HSEsol run on AgCd2InS4 [Cm] finished: cell volume per atom = 24.3 Å³/atom
DFT-r2SCAN run on Ni2CeSb2 [P4/nmm, no. 129] (remark: the magnetic order is undecided) finished: magnetic moment = 0.00 μB per atom
DFT-HSE06 run on NaLiTiO3 [C2/c] finished: heat of formation = -2.53 eV atom⁻¹
PBEsol+DMFT at 600 K run on FeYI [P-3m1, no. 164], double counting: following, kelvin: 600 finished: smaller of the magnetic-ion shares of the valence and conduction band edge states in DMFT, taken as 0 when no gap exists or a wide band sets it = 0.0 %
r2SCAN+rVV10 run on MnHg3S2F6 [P-3m1, no. 164] (remark: the magnetic order is undecided) finished: maximum local magnetic moment = 2.44 μB, spontaneous magnetization = 0.00 T, min(E_non-FM) − EFM = 0.0 meV per magnetic atom
DFT-HSE06 run on SnLaCsSe4 [P21, no. 4] finished: calculated bandgap = 2.57 eV
the learned potential PET-MAD, at its own relaxed structure and not DFT's run on GaBiTeBr4 [P-1, no. 2] finished: equilibrium volume predicted by a machine-learned interatomic potential = 38.84 Å³/atom, MLIP formation energy of the MLIP-relaxed structure = -0.732 eV atom⁻¹, energy above hull (E_hull) from relaxation with only a machine learning interatomic potential = 47 meV atom⁻¹
DFT-HSE06 run on Pb6Tl2Te7 [Fm-3m, no. 225] finished: calculated bandgap = 0.00 eV